Computed values

compound, case, functional, remark, "ΔV_vac relative to the unmodified surface, referenced to the bulk-like potential in the slab interior [eV]"
"initially bare Si(111), with adatoms and rest atoms (2×2), after adsorbing 7.8 HCl per nm²", 1.53 nm² cell, HSE06//r²SCAN+rVV10, "a rebuilt layer, which a real surface needn't reach; r2SCAN+rVV10 missed its lab check on level shifts", 0.77
"F-adsorbed GaAs(110) (θ = 3.0 F/nm², initially adsorbate-free surface)", cell area 1.35 nm², rev-vdW-DF2//r²SCAN+rVV10, "a rebuilt layer, which a real surface needn't reach; r2SCAN+rVV10 missed its lab check on level shifts", 0.91
"initially bare rutile GeO2(110), after replacing 3.7 O per nm² by 2 Br each", 1.07 nm² cell, rev-vdW-DF2//r²SCAN+rVV10, "a rebuilt layer, which a real surface needn't reach; sensitive to the slab's thickness; this coverage is unstable against its neighbours, or a lower structure was missed", -0.07
"fluorinated anatase-phase TiO₂(001) with 4.7 nm⁻² terminal F, after adsorbing 0.8 nm⁻² of HF", cell area 1.28 nm², RPBE//r²SCAN+rVV10, "a rebuilt layer, which a real surface needn't reach", -0.16
"initially bare hexagonal La2O3(0001), after replacing 0.8 O per nm² by 2 Cl each", 1.20 nm² cell, RPBE//r²SCAN+rVV10, -, 0.67
7.5 HF nm⁻² on initially bare 4H-SiC(112̄0), cell area 1.07 nm², rev-vdW-DF2//r²SCAN+rVV10, r2SCAN+rVV10 missed its lab check on level shifts, 0.35
"hydroxylated monoclinic ZrO₂ (1̄11) surface with 4.5 bridging OH/nm², after uptake of 3.0 HCl/nm²", cell area 1.33 nm², RPBE//r²SCAN+rVV10, "a rebuilt layer, which a real surface needn't reach", 1.04
α-Al₂O₃(11̄02) following HBr adsorption on the bare surface to θ = 6.6 nm⁻², cell area 1.22 nm², RPBE//r²SCAN+rVV10, "a rebuilt layer, which a real surface needn't reach", 1.83
"bixbyite-type Y₂O₃(111) prefluorinated with 3.1 F/nm² in bridge sites, after uptake of 4.1 HF/nm²", cell area 1.94 nm², r²SCAN+rVV10, "a rebuilt layer, which a real surface needn't reach", -0.97
initially clean α-MoO₃(010) surface with 3.1 O atoms per nm² each replaced by 2 F, cell area 1.29 nm², RPBE//r²SCAN+rVV10, the slab may be too thin, -0.24
"GaN(101̄0) bearing one F on each top Ga and one H on each top N, with 3.0 × 10¹⁴ N cm⁻² replaced by 3 F each", cell area 0.99 nm², HSE06//r²SCAN+rVV10, "a rebuilt layer, which a real surface needn't reach", 0.42
"α-quartz SiO2(10-10) with 7.6 vicinal silanols per nm², after adsorbing 4.6 HF per nm²", cell area 1.31 nm², r²SCAN+rVV10, -, 0.23